First-principles data

According to r2SCAN+SOC, electrons in Y2GeO5 [Pnma] has a thermopower at room temperature for a doping level of 1e+18 cm⁻³ of -400 μV/K, a thermopower at room temperature for a doping level of 1e+19 cm⁻³ of -209 μV/K and a thermopower at room temperature for a doping level of 1e+20 cm⁻³ of -67 μV/K.
At the r2SCAN meta-GGA level, AgCuSO4 [I-4] (remark: has imaginary modes) shows a high-frequency dielectric constant of 3.54, a refractive index of 1.88, a linear birefringence of 0.050, a reflectance R (hν < Eg) of 0.093, an electronic polarizability αe of 10.2 Å³ per formula unit and a highest LO frequency of the IR-active modes of 1119 1/cm.
According to PBEsol+SOC, La3RhIn3Sn2 [P-62m] has an electrical resistivity at 300 K of 46 μΩ cm.
According to r2SCAN meta-GGA, K2NaCo(CN)6 [P2_1/c] has a total (electronic + ionic) dielectric constant of 5.